r²SCAN+rVV10//rev-vdW-DF2 predicts that scission of surface-bound Rh(CH$_{2}$CHCH$_{2}$)$_{3}$ into surface-bound Rh(CH$_{2}$CHCH$_{2}$)$_{2}$ and CH$_{2}$CHCH$_{2}$ on Rh(111) predosed with O to 5.1 atoms/nm² (1.57 nm² surface supercell) (remark: the same calculation in rev-vdW-DF2 missed its lab check on clean surfaces' barriers; only an estimate, as no saddle converged; the slab's lower magnetic state isn't used) has a transition-state energy relative to the adsorbed reactant of 0.50 eV.

r²SCAN+rVV10 gives one H2O molecule in HfAl$_{2}$O$_{5}$ (amorphous) (at the bottleneck of one simulation cell, centered 1.73 Å from the nearest atom of the unperturbed glass, shortest guest–host contact H···O 1.30 Å) (remark: not checked against measurements; a learned potential made the glass; for the intact gas, which may also react with the glass; counted from a lower form of the glass) an overall diffusion barrier along the optimal minimum-energy path (MEP) through the glass, referenced to the lowest-energy site of 2.12 eV.

r²SCAN-D4//ωB97X-D3(BJ) predicts that the gas-phase dissociative electron attachment e⁻ + FeCp(SiH3)(CO) → Fe(SiH3)(CO)⁻ + Cp (remark: not checked against measurements; the double hybrid and the other functionals disagree) has a minimum energy thermochemically required for the reaction at 0 K of 2.11 eV.

LDA on r²SCAN+rVV10 geometries predicts that a slab of Pca2_1 Hf$_{0.5}$Zr$_{0.5}$O$_{2}$(001) in contact on both sides with the Si face of short-circuited MoSi$_{2}$(001) electrodes (8 cation planes thick, ordered alloy, tetragonal MoSi2 strained to fit the film, abrupt single-domain model, polarization counted from cubic fluorite, polarized from bottom to top, with one O vacancy in the outermost layer at the bottom interface, one per 53 Å², neutral cell) (remark: not checked against measurements) has an uncorrected vacancy formation energy referenced to O$_{2}$ at 0 K of 4.41 eV.